(101)-oriented alpha-cristobalite SiO₂ with 4.9 Q3 Si-OH surface sites per nm², band of the O-H stretch of weakly hydrogen-bonded OH bonded to Si (the higher in wavenumber of 2 such; 2 modes per cell) at the reacting site before the step O-H* + Hf(MeCp)2Me(OMe) → O-Hf(MeCp)2Me* + MeOH, in-plane cell area of 1.6 nm² by r2SCAN+rVV10 (remark: not checked against measurements) => infrared intensity (per cell, field normal to the surface) 10 km/mol